{"formula": "Si dangling bond with three Si back-bonds in the near-interface region of Si(001) covered by HfO2", "case": "0.6 Å into the Si from interface 1, the upper (001) face of Si against HfO2, total charge 0, reaction: Si-H + H′2 → Si-H′ + HH′", "xc": "HISS", "remark": "one path at one site in one model; an end point may not be fully relaxed; more than one step, with one saddle converged; the same calculation in HSE06 missed its lab check", "transition state (TS) energy with the non-interacting neutral passivated defect and H2 gas molecule as the reference [eV]": 2.77}